Compound	Symmetry	Case	Method	Remark	Result
SrBr2	P4/n	-	r²SCAN+rVV10	-	one-dimensional rms displacement of Sr atoms at 298 K 0.128 Å; one-dimensional rms displacement of Br atoms at 298 K 0.135 Å
LiBa2ReN4	P21/m	holes	r²SCAN + SOC	-	Seebeck coefficient at 300 K and a carrier concentration of 1e+18 cm⁻³ 723 uV/K; Seebeck coefficient at 300 K and a carrier concentration of 1e+19 cm⁻³ 525 uV/K; Seebeck coefficient at 300 K and a carrier concentration of 1e+20 cm⁻³ 327 uV/K; Seebeck coefficient at 300 K and a carrier concentration of 1e+21 cm⁻³ 134 uV/K
LaAgW2O8	P-1	-	r²SCAN	-	high-frequency relative permittivity 4.60; n 2.14; optical birefringence 0.197; reflectance R (hν < E_g) 0.132; optical polarizability 21.6 Å³ per formula unit; frequency of the highest polar LO mode 917 cm-1
rhombohedral ZrAl8C7	R-3m, no. 166	-	r²SCAN + SOC	The undoped crystal's own electrons and holes change the coefficient by 10 μV/K or more up to 10²⁰ per cm³ at 300 K, up to 10²¹ at 600 K and up to 10²¹ at 900 K, and the second set's often at heavier doping and lower temperature too. Those values, of which some even have their sign reversed, hang on the overlap, and on giving electrons and holes the same relaxation time. r2SCAN can close a real gap. HSE06 gives these bands a gap of 0.30 eV	intrinsic a-axis thermopower at 300 K -77 uV/K; intrinsic a-axis thermopower at 600 K -72 uV/K; intrinsic a-axis thermopower at 900 K -65 uV/K
tetragonal ordered Mg0.5Cd0.5SiAs2	I-4, no. 82	positive charge carriers (holes)	r²SCAN + SOC	-	Seebeck coefficient at 600 K and a carrier concentration of 1e+18 cm⁻³ 610 uV/K; Seebeck coefficient at 600 K and a carrier concentration of 1e+19 cm⁻³ 416 uV/K; Seebeck coefficient at 600 K and a carrier concentration of 1e+20 cm⁻³ 249 uV/K; Seebeck coefficient at 600 K and a carrier concentration of 1e+21 cm⁻³ 121 uV/K
orthorhombic Mo2CoB2	Immm, no. 71	-	r²SCAN	-	0 K compliance matrix element S11 2.42 1/TPa; 0 K compliance matrix element S22 2.07 1/TPa; 0 K compliance matrix element S33 2.14 1/TPa; 0 K compliance matrix element S12 -0.70 1/TPa; 0 K compliance matrix element S13 -0.75 1/TPa; 0 K compliance matrix element S23 -0.30 1/TPa
cubic NaPrTe2	Fd-3m, no. 227	-	r²SCAN+rVV10	-	distance between the nearest praseodymium and tellurium atoms 3.20 Å; distance between the nearest sodium and tellurium atoms 3.24 Å
monoclinic ordered AgTe0.5Se0.5	Cm, no. 8	electron carriers	r²SCAN + SOC	The undoped crystal's own electrons and holes change the coefficient by 10 μV/K or more up to 10²¹ per cm³ at 300 K, up to 10²¹ at 600 K and up to 10²¹ at 900 K, and the second set's often at heavier doping and lower temperature too. Those values hang on the overlap, and on giving electrons and holes the same relaxation time. r2SCAN can close a real gap. HSE06 gives these bands no gap	(S²σ/τ)_max at T = 300 K 1.0 ×10¹⁰ W/(m K² s); (S²σ/τ)_max at T = 600 K 4.9 ×10¹⁰ W/(m K² s); (S²σ/τ)_max at T = 900 K 11 ×10¹⁰ W/(m K² s)